First-principles data

Sr2Cu4AsP3 [P-4m2]
functional: r²SCAN
bulk modulus B: 91 GPa

Ta₂NbMo [F4̄3m]
functional: r²SCAN
real permittivity ε′ at 633 nm: -0.35
ε″(633 nm): 19

CrSAt [Pmmn]
functional: r2SCAN+rVV10
average electron effective mass: 0.78 m_e

PtIBr₃ [Cc]
functional: r2SCAN+rVV10
average Bader charge of Pt: 0.52 e
average Bader charge of I: 0.00 e
average Bader charge of Br: -0.17 e

Ca₂Rh₄GeAs₃ [P4̄m2]
functional: r²SCAN
number of 4d electrons per rhodium atom in filled states: 8.4
centroid of the occupied Rh 4d PDOS (EF = 0): -2.98 eV
number of 4s electrons per germanium atom in filled states: 1.5
centroid of the occupied Ge 4s PDOS (EF = 0): -9.22 eV
number of 4p electrons per germanium atom in filled states: 2.9
centroid of the occupied Ge 4p PDOS (EF = 0): -3.74 eV

Zr₂VPt [P4/mmm]
functional: r²SCAN
E_f: -0.57 eV per atom

Mn₂Pd₆Au [Fmmm]
functional: r²SCAN
theoretical energy gap: 0.00 eV

C2H2F5N3S [P21/c]
functional: r2SCAN+rVV10
number of 2p electrons per carbon atom in filled states: 2.8
carbon 2p band centre (filled states only, valence band top at zero): -4.45 eV
number of 1s electrons per hydrogen atom in filled states: 0.6
hydrogen 1s band centre (filled states only, valence band top at zero): -6.93 eV
number of 2p electrons per nitrogen atom in filled states: 3.3
nitrogen 2p band centre (filled states only, valence band top at zero): -3.88 eV

SrGe2As2 [P42mc]
functional: r2SCAN+rVV10
theoretical minimum direct energy gap: 0.42 eV

La₅Ru₃Zn₂ [I2₁3]
functional: r²SCAN
magnitude of CQ(Zn): 23.9 MHz
highest-frequency Zn NQR line: 7.17 MHz

KCO2N3 [P21/c]
functional: r²SCAN
K/μ: 2.02
longitudinal speed of sound: 3.71 km/s
shear wave velocity: 2.03 km/s
mean sound velocity vm: 2.26 km/s
TD: 275 K
lower limit of lattice thermal conductivity: 0.72 W/(m·K)

ZrNi₄Al₂ [P2₁/m]
functional: r²SCAN
number of 4d electrons per zirconium atom in filled states: 3.1
centroid of the occupied Zr 4d PDOS (EF = 0): -2.92 eV
number of 3d electrons per nickel atom in filled states: 8.9
centroid of the occupied Ni 3d PDOS (EF = 0): -2.19 eV
number of 3p electrons per aluminum atom in filled states: 2.5
centroid of the occupied Al 3p PDOS (EF = 0): -3.66 eV

YNi₂RuGa₄ [R3̄m]
functional: r²SCAN
Vzz(Ru): -2.22 ×10²¹ V/m²
asymmetry parameter η of the Ru EFG tensor: 0.00
magnitude of CQ(Ru): 24.7 MHz
highest-frequency Ru NQR line: 7.41 MHz

C₂₂H₁₈F₄I₂N₂S₂ [P1̄]
functional: HSE06
theoretical minimum direct energy gap: 3.52 eV
theoretical SOC-corrected band gap: 3.47 eV
theoretical spin-orbit-corrected direct band-gap energy: 3.47 eV

SrYPt2 [P4/mmm]
functional: r²SCAN
lightness (L*): 78
a*: -2
b* value: 5
C* (CIELAB color): 5

Hf3NbRu2 [P4/mmm]
functional: r²SCAN
magnitude of CQ(Ru): 13.5 MHz
highest-frequency Ru NQR line: 4.06 MHz

C₉H₉Br₂CuN₂ [C2/m]
functional: r2SCAN+rVV10
m*_DOS (electrons): 6.6 m_e
conduction band effective density of states Nc at 300 K: 4.3e+20 cm^-3
energy offset of the second conduction band from the first: 0.24 eV
effective mass of holes: 14 m_e
density of states effective mass of holes: 19 m_e
VB effective density of states at 300 K: 2.1e+21 cm^-3

Ti₆AsN₄ [Cmcm]
functional: HSE06
theoretical energy gap: 0.00 eV

SrCuSi [P6̄m2]
functional: r²SCAN
avg. Bader vol. (Sr): 19.7 Å³
avg. Bader vol. (Cu): 21.1 Å³
avg. Bader vol. (Si): 26.9 Å³

Ba₅Sr [Cmmm]
functional: r²SCAN
magnetization: 0.030 T
spin polarization at EF: 12 %

Ti₃NbMn [C2/m]
functional: r²SCAN
ħω_p (intraband, unscreened): 3.13 eV
lowest unscreened intraband plasma energy over electric-field directions: 2.17 eV
lowest-energy plasmon: 9.91 eV
percentage of solar radiation absorbed by an opaque slab: 38 %
luminous transmittance of a 10 nm thick film: 15 %
hyperbolic window width: 0.00 eV

KTlTcCl6 [P-31c]
functional: r2SCAN+rVV10
average electron effective mass: 14.00 m_e

Cm4Rh3Cu [Pmm2]
functional: r²SCAN
remark: One compound that might be among its lowest competing phases, Cm31Rh20 (structure by analogy, space group I4/mcm, with 102 atoms in its primitive cell), went uncalculated, so the energy above the hull may be too low
convex hull distance ΔE_hull: 9 meV per atom

Zr₄PdSi [P4/mcc]
functional: r²SCAN
magnitude of CQ(Pd): 109 MHz
highest-frequency Pd NQR line: 32.7 MHz
Vzz(Si): 4.78 ×10²¹ V/m²
asymmetry parameter η of the Si EFG tensor: 0.00